Computed values

- Mn2BeB (Amm2): r2SCAN magnetic moment 1.19 Bohr magnetons per atom
- tetragonal TiTa<sub>4</sub>Ge<sub>3</sub> (No. 140): r2SCAN magnetic moment 0.00 Bohr magnetons per atom
- cubic TiTa<sub>3</sub> (No. 225): r2SCAN magnetic moment 0.29 Bohr magnetons per atom
- tetragonal ZnAlBS<sub>4</sub> (No. 82): r2SCAN magnetic moment 0.00 Bohr magnetons per atom
- rhombohedral Zr<sub>2</sub>Al<sub>4</sub>C<sub>5</sub> (No. 166): vdW-DF-cx magnetic moment 0.00 Bohr magnetons per atom
- cubic LiMnCu<sub>6</sub> (No. 225): r2SCAN magnetic moment 0.00 Bohr magnetons per atom
- orthorhombic Zr<sub>3</sub>SeS<sub>5</sub> (No. 31): r²SCAN+rVV10 magnetic moment 0.00 Bohr magnetons per atom
- tetragonal MgHg<sub>2</sub>ZnSe<sub>4</sub> (No. 121): r2SCAN magnetic moment 0.00 Bohr magnetons per atom
- orthorhombic Sc<sub>4</sub>Ni<sub>2</sub>Rh<sub>2</sub>SnTe<sub>3</sub> (No. 35): r²SCAN+rVV10 magnetic moment 0.00 Bohr magnetons per atom
- Ti3W4Si4N13 (P-3m1): r2SCAN magnetic moment 0.00 Bohr magnetons per atom
- cubic Ba<sub>4</sub>Pd<sub>6</sub>Sb<sub>17</sub> (No. 217): r2SCAN magnetic moment 0.00 Bohr magnetons per atom
- BaCu2SiTe4 (P3121): r²SCAN+rVV10 magnetic moment 0.00 Bohr magnetons per atom
- orthorhombic Cs<sub>4</sub>MgBi<sub>2</sub> (No. 61): r2SCAN magnetic moment 0.00 Bohr magnetons per atom
- monoclinic BaW<sub>6</sub>Br<sub>3</sub>Cl<sub>11</sub> (No. 4): r2SCAN magnetic moment 0.00 Bohr magnetons per atom
- monoclinic V<sub>2</sub>Mo<sub>3</sub>O<sub>14</sub> (No. 13): r²SCAN+U magnetic moment 0.00 Bohr magnetons per atom
- triclinic cupric tungstate (No. 2): r²SCAN+U (remark: the magnetic order is undecided) magnetic moment 0.17 Bohr magnetons per atom
- rhombohedral Po<sub>3</sub>Te<sub>2</sub> (No. 166): rev-vdW-DF2 magnetic moment 0.00 Bohr magnetons per atom
- orthorhombic Re<sub>8</sub>RuOs (No. 38): r2SCAN magnetic moment 0.00 Bohr magnetons per atom
- AgScP2Se6 (P-31c): r²SCAN+rVV10 magnetic moment 0.00 Bohr magnetons per atom
- tetragonal Zr<sub>2</sub>TiGeO<sub>8</sub> (No. 121): r2SCAN magnetic moment 0.00 Bohr magnetons per atom
- triclinic Be<sub>2</sub>Ga<sub>4</sub>Sn<sub>2</sub>GeO<sub>14</sub> (No. 1): HSE06 magnetic moment 0.00 Bohr magnetons per atom
- cubic Mg<sub>3</sub>InO<sub>4</sub> (No. 221): r2SCAN magnetic moment 0.00 Bohr magnetons per atom
- orthorhombic TaWSi<sub>4</sub> (No. 22): r²SCANh magnetic moment 0.00 Bohr magnetons per atom
- orthorhombic CuFeSeS (No. 25): r2SCAN magnetic moment 0.00 Bohr magnetons per atom